Simulation summary

1. ordered Bi₂S₁.₅Se₁.₅, 2D sheet: DFT-HSE06 calculated bandgap 1.65 eV